At the hybrid DFT (HSE06) level, a substitutional Mn impurity at the Ga site (Mn_Ga) in indium gallium zinc oxide (InGaZnO₄) [#10] (with its cations ordered, net spin 3 μB at charge +1 and 4 μB at charge 0) (remark: such energies were too low in their lab check) shows a vertical optical emission energy, conduction band to defect, charge +1 before capture of 0.61 eV and a vertical photoionisation energy for hole release from charge state +1 of 2.41 eV. According to DD-r2SCAN, the Sc-vacancy pair (Sc_Ga–V_N) in gallium mononitride (GaN) (net spin 0 μB at charge +3 and 1 μB at charge +2, in a metastable form at charge +3) (remark: the pair isn't bound at some charges; such values missed their lab check) has a vertical optical emission energy, conduction band to defect, charge +3 before capture of 2.57 eV and a vertical photoionisation energy for hole release from charge state +3 of 1.12 eV. At the hybrid DFT (HSE06) level, the O vacancy (V_O) in β-gallium sesquioxide [#12] (on the O site with 3 Ga neighbours at a mean 1.87 Å, net spin 1 μB at charge +1 and 0 μB at charge 0, in a metastable form at charge +1) (remark: one charge is never the lowest (negative U); such energies were too low in their lab check) shows a vertical optical emission energy, conduction band to defect, charge +1 before capture of 0.81 eV and a vertical excitation energy from the defect level to the CBM, initial charge state 0 of 3.46 eV. At the hybrid DFT (HSE06) level, Ru at an interstitial site (Ruᵢ) in baddeleyite-type hafnium(IV) oxide (net spin 0 μB at charge 0 and 1 μB at charge -1, in a metastable form at charge 0) (remark: a lower electronic state was found; one charge is never the lowest (negative U); the host also self-traps holes; such energies were too low in their lab check) shows a photon energy of vertical emission on hole capture at charge -1, if radiative of 2.88 eV. According to HISS, Au at an interstitial site (Auᵢ) in low quartz (silicon(IV) oxide) (net spin 1 μB at charge 0 and 0 μB at charge -1, in a metastable form at charge -1) (remark: one charge is never the lowest (negative U); such values missed their lab check) has a vertical optical emission energy, conduction band to defect, charge 0 before capture of 1.76 eV, a vertical excitation energy from the defect level to the CBM, initial charge state -1 of 4.60 eV, a photon energy of vertical emission on hole capture at charge -1, if radiative of 4.37 eV and a vertical photoionisation energy for hole release from charge state 0 of 7.21 eV. According to hybrid DFT (HSE06), Ag on Si's site next to interstitial H in diamond cubic Si [Fd-3m] (net spin 1 μB at charge +1 and 2 μB at charge 0) (remark: the spin is unsure; such energies were too low in their lab check) has a vertical optical emission energy, conduction band to defect, charge +1 before capture of 0.83 eV, a vertical excitation energy from the defect level to the CBM, initial charge state 0 of 1.05 eV, a photon energy of vertical emission on hole capture at charge 0, if radiative of 0.09 eV and a vertical photoionisation energy for hole release from charge state +1 of 0.31 eV. According to hybrid DFT (HSE06), a monovacancy (V_C) in cubic diamond (carbon) (net spin 3 μB at charge -1 and 2 μB at charge -2) (remark: such energies were too low in their lab check) has a vertical optical emission energy, conduction band to defect, charge -1 before capture of 0.41 eV, a vertical excitation energy from the defect level to the CBM, initial charge state -2 of 0.60 eV, a photon energy of vertical emission on hole capture at charge -2, if radiative of 4.69 eV and a vertical photoionisation energy for hole release from charge state -1 of 4.88 eV. According to hybrid DFT (HSE06), Te on O's site in monoclinic ZrO2 [P21/c] (on the O site with 3 Zr neighbours at a mean 2.09 Å, net spin 0 μB at charge 0 and 1 μB at charge -1) (remark: the host also self-traps holes; such energies were too low in their lab check) has a photon energy of vertical emission on hole capture at charge -1, if radiative of 4.07 eV.